Calculated properties

[DFT-r2SCAN] Y₃Fe₂Ge₇ in Cmmm: density of states at the Fermi energy = 0.49 per eV per atom
[DFT-r2SCAN] CrRhPt₂ in I4/mmm: density of states at the Fermi energy = 1.07 per eV per atom
[DFT-r2SCAN] ScPd₂ZnAl₂ in P3̄m1: density of states at the Fermi energy = 0.42 per eV per atom
[r2SCAN+rVV10] Ba3InO in Pm-3m: density of states at the Fermi energy = 0.69 per eV per atom
[DFT-r2SCAN] Ba₂In₁₇ in R3̄m: density of states at the Fermi energy = 0.42 per eV per atom
[DFT-r2SCAN] Mn₃Co in I4/mmm: density of states at the Fermi energy = 0.45 per eV per atom
[DFT-r2SCAN] YMgRh₂ in P4/mmm: density of states at the Fermi energy = 0.34 per eV per atom
[r2SCAN+rVV10] BaPtBi in P6̄m2: density of states at the Fermi energy = 0.65 per eV per atom
[DFT-r2SCAN] Th2RuB10 in Pbam: density of states at the Fermi energy = 0.19 per eV per atom
[DFT-r2SCAN] Ba₃Pd₇Au₂ in R3̄m: density of states at the Fermi energy = 0.22 per eV per atom
[DFT-r2SCAN] Sr₃MgPd₈ in R3m: density of states at the Fermi energy = 0.59 per eV per atom
[DFT-r2SCAN] TiTa₂Pt in Ama2: density of states at the Fermi energy = 0.46 per eV per atom
[DFT-r2SCAN] FeNi₃ in P4/mmm: density of states at the Fermi energy = 1.15 per eV per atom
[DFT-r2SCAN] CaPdGe₃ in P2/m: density of states at the Fermi energy = 0.27 per eV per atom
[DFT-r2SCAN] Zr3Ir2 in P-3m1: density of states at the Fermi energy = 0.58 per eV per atom
[DFT-r2SCAN] PdCu₃Ga₃ in P6₃/m: density of states at the Fermi energy = 0.23 per eV per atom